| formula | symmetry | functional | result |
|---|---|---|---|
| SnTeSe4 | C2/m | r2SCAN+rVV10 | average on-site IFC (Sn) 134 N/m; average on-site IFC (Te) 122 N/m; average on-site IFC (Se) 86 N/m |
| spinel CdCr2S4 | Fd-3m | DFT-r2SCAN | average on-site IFC (Cd) 106 N/m; average on-site IFC (Cr) 190 N/m; average on-site IFC (S) 151 N/m |